DFT-PBE gives ordered Cd₀.₂Zn₀.₈S [I4̄m2] ((110) biaxial strain, ε = +3%) a lattice constant a of 3.893 Å, a lattice constant c of 28.72 Å, a density of 4.084 g/cm³, a mean distance to the nearest neighbour of 2.402 Å, a shortest distance from Cd to its first shell of neighbours of 2.565 Å and a longest distance from Cd to its first shell of neighbours of 2.565 Å.
rev-vdW-DF2 predicts that GeGa2Te4 [R-3m] (+3% uniaxial strain along [0001]) has a lattice constant a of 4.073 Å, a lattice constant c of 40.29 Å, a density of 6.218 g/cm³, a mean distance to the nearest neighbour of 2.812 Å, a shortest distance from Ga to its first shell of neighbours of 2.736 Å and a longest distance from Ga to its first shell of neighbours of 3.075 Å.